[PET-OMat-S (machine-learned potential)] tetragonal intermetallic MgMnSn (space group P4/nmm): lowest zone-center optical phonon frequency (negative if imaginary) = 78.15 cm^-1
[DFT (r2SCAN)] cubic Cd6HfO8 (cadmium hafnium oxide) (space group Fm-3m), same cell size and shape as Ca6HfO8: lowest zone-center optical phonon frequency (negative if imaginary) = 49.88 cm^-1, birefringence n∥ − n⊥ relative to the optic axis = 0.000
[PET-OMat-S (machine-learned potential)] orthorhombic intermetallic TaCoNiCu (space group Pmmm), same cell size and shape as TaRuNiCu: lowest zone-center optical phonon frequency (negative if imaginary) = 102.5 cm^-1
[DFT (r2SCAN)] trigonal KMgPCl6 (space group P312): lowest zone-center optical phonon frequency (negative if imaginary) = 38.73 cm^-1, mean electronic dielectric constant ε∞ = 3.102, orientationally averaged refractive index in the long-wavelength limit = 1.761, birefringence n∥ − n⊥ relative to the optic axis = -0.166
[DFT (PBEsol)] rhombohedral MgInAlO4 (magnesium indium aluminum oxide) (space group R3m), uniaxial strain ∥ [0001]: +2%: lowest zone-center optical phonon frequency (negative if imaginary) = 115.3 cm^-1, Tr(κL)/3 at 300 K = 24.21 W/m-K, in-plane (⊥ c) lattice thermal conductivity at 300 K = 28.04 W/m-K, c-axis lattice thermal conductivity at 300 K = 16.56 W/m-K, isotropic average of the lattice thermal conductivity tensor at 300 K in the absence of isotopic disorder = 24.38 W/m-K
[DFT (PBEsol)] Cu2MnGeSe3Te (space group Cm): lowest zone-center optical phonon frequency (negative if imaginary) = 49.73 cm^-1
[PET-OMAD-S (machine-learned potential)] CuAlTe2 (space group R3m), +4.5% uniaxial strain along [1-100], other dimensions held: lowest zone-center optical phonon frequency (negative if imaginary) = 39.43 cm^-1
[hybrid DFT (HSE06)] tetragonal HfRu2Si2 (hafnium ruthenium silicide) (space group I4/mmm): lowest zone-center optical phonon frequency (negative if imaginary) = 95.90 cm^-1
[DFT (r2SCAN)] cubic intermetallic NiSn2 (space group Fm-3m): lowest zone-center optical phonon frequency (negative if imaginary) = 146.1 cm^-1
[PET-OMat-S (machine-learned potential)] B1 CdO, under biaxial strain of +2.4% in the (001) plane: lowest zone-center optical phonon frequency (negative if imaginary) = 164.7 cm^-1
[AM05] TaNi (space group P4/nmm): lowest zone-center optical phonon frequency (negative if imaginary) = 142.0 cm^-1
[SevenNet-l3i5 (machine-learned potential)] orthorhombic CoBiS (cobalt bismuth sulfide) (space group Pmn21), under biaxial strain of +0.75% in the (010) plane: lowest zone-center optical phonon frequency (negative if imaginary) = 60.13 cm^-1
[DFT (PBEsol)] hexagonal BeHg2STe2 (space group P63mc): lowest zone-center optical phonon frequency (negative if imaginary) = 10.37 cm^-1
[DFT (r2SCAN)] tetragonal Li2InGaSe4 (lithium indium gallium selenide) (space group I-4), P = 8 GPa: lowest zone-center optical phonon frequency (negative if imaginary) = 53.22 cm^-1, mean electronic dielectric constant ε∞ = 5.603, orientationally averaged refractive index in the long-wavelength limit = 2.367, birefringence n∥ − n⊥ relative to the optic axis = 0.044
[PET-MAD-S 1.6+D3(BJ) (machine-learned potential)] trigonal InAl2P2As (space group P3m1): lowest zone-center optical phonon frequency (negative if imaginary) = 55.92 cm^-1
[PET-OMat-S (machine-learned potential)] Sc3Zr2TiCo6 (space group Cmmm): lowest zone-center optical phonon frequency (negative if imaginary) = 102.3 cm^-1
[DFT-LDA] cubic LiCu2Si (lithium copper silicide) (space group Fm-3m), P = 5 GPa: lowest zone-center optical phonon frequency (negative if imaginary) = 160.5 cm^-1
[DFT (r2SCAN)] tetragonal Sr3LaFe4C4 (strontium lanthanum iron carbide) (space group I4mm): lowest zone-center optical phonon frequency (negative if imaginary) = 65.03 cm^-1
[DFT (PBEsol)] cubic intermetallic Pd2AgSn (space group Fm-3m): lowest zone-center optical phonon frequency (negative if imaginary) = 121.1 cm^-1
[DFT (PBEsol)] rhombohedral CdGa4P4Se (space group R3m), shear strain of +3.6% between the [1-100] and [11-20] directions: lowest zone-center optical phonon frequency (negative if imaginary) = 34.97 cm^-1
[DFT (r2SCAN)] orthorhombic intermetallic HfIn5 (space group Cmmm): lowest zone-center optical phonon frequency (negative if imaginary) = 32.21 cm^-1
[PET-OMat-S (machine-learned potential)] tetragonal intermetallic ZrNbBi (space group I4/mmm): lowest zone-center optical phonon frequency (negative if imaginary) = 60.74 cm^-1
[DFT (PBEsol)] orthorhombic SnSi4C2Ge3 (space group Imm2): lowest zone-center optical phonon frequency (negative if imaginary) = 41.74 cm^-1
[SevenNet-0 (machine-learned potential)] tetragonal SrO (strontium oxide) (space group P42/mnm): lowest zone-center optical phonon frequency (negative if imaginary) = 68.40 cm^-1
[DFT (r2SCAN)] HgIn4As4Se (space group R3m): lowest zone-center optical phonon frequency (negative if imaginary) = 20.87 cm^-1
[DFT (PBEsol)] trigonal SrBi2O6 (strontium bismuth oxide) (space group P-31m), under biaxial strain of +3% in the (10-10) plane: lowest zone-center optical phonon frequency (negative if imaginary) = 83.23 cm^-1
[DFT (r2SCAN)] cubic intermetallic ZnAg3 (space group Pm-3m): lowest zone-center optical phonon frequency (negative if imaginary) = 97.97 cm^-1
[rVV10] trigonal In2ZrF6 (indium zirconium fluoride) (space group P-3m1), biaxially strained by -3.6% in the (0001) plane, cell otherwise fixed: lowest zone-center optical phonon frequency (negative if imaginary) = 46.42 cm^-1
[DFT (r2SCAN)] HgAl4As4Se (space group R3m): lowest zone-center optical phonon frequency (negative if imaginary) = 24.68 cm^-1
[PET-OMat-S (machine-learned potential)] MgHg3ZnTe5 (space group R3m), at 4.5 GPa: lowest zone-center optical phonon frequency (negative if imaginary) = 10.40 cm^-1
[PET-OMat-S (machine-learned potential)] orthorhombic intermetallic TaVPt6 (space group Cmmm), under biaxial strain of +2.4% in the (001) plane: lowest zone-center optical phonon frequency (negative if imaginary) = 39.64 cm^-1
[r2SCAN+D3(BJ)] 1T-HfS2 (space group P-3m1): lowest zone-center optical phonon frequency (negative if imaginary) = 159.6 cm^-1